Br5 I1 Li2 Te1 in Cm, under uniaxial strain of +2% in the [100] direction by optB88-vdW (remark: without LO-TO splitting) → highest-frequency Γ mode without LO–TO splitting 270 1/cm
Li2ZnSiS4 in Pmn21 by GGA-PBEsol (remark: without LO-TO splitting) → highest-frequency Γ mode without LO–TO splitting 536 1/cm
H4 Pd1 Sr2 in I4/mmm by GGA-PBEsol (remark: without LO-TO splitting) → highest-frequency Γ mode without LO–TO splitting 1760 1/cm
InGa3N4 in Pmm2 by GGA-PBEsol (remark: without LO-TO splitting) → highest-frequency Γ mode without LO–TO splitting 667 1/cm
As4 In5 Sb1 in R3m by PET-OMAD-S (machine-learned potential) (remark: without LO-TO splitting) → highest-frequency Γ mode without LO–TO splitting 216 1/cm
CrB-type scandium monosilicide in Cmcm, under uniaxial strain of -2% in the [010] direction by CHGNet 0.3.0 (machine-learned potential) (remark: without LO-TO splitting) → highest-frequency Γ mode without LO–TO splitting 229 1/cm
Cl6 Cs2 Ir1 Rb1 in Fm-3m by MACE-MPA-0 (machine-learned potential) (remark: without LO-TO splitting) → highest-frequency Γ mode without LO–TO splitting 315 1/cm
F2 Ga2 Mo1 O8 W1 in P-4m2, under uniaxial strain of +0.8% in the [100] direction by GGA-PBEsol (remark: without LO-TO splitting) → highest-frequency Γ mode without LO–TO splitting 1000 1/cm
Ag1 Ga1 Ir1 Rh1 in F-43m, at the lattice parameters of IrRhZnGa by GGA-PBEsol (remark: without LO-TO splitting) → highest-frequency Γ mode without LO–TO splitting 259 1/cm
As3 Li1 Si2 in Imm2 by GGA-PBEsol (remark: without LO-TO splitting) → highest-frequency Γ mode without LO–TO splitting 414 1/cm
Al2 Cu1 Ga1 La1 in Imm2 by GGA-PBEsol (remark: without LO-TO splitting) → highest-frequency Γ mode without LO–TO splitting 331 1/cm
SrHg3Ga in I4mm, +0.75% uniaxial strain along [100] by r²SCAN (remark: without LO-TO splitting) → highest-frequency Γ mode without LO–TO splitting 171 1/cm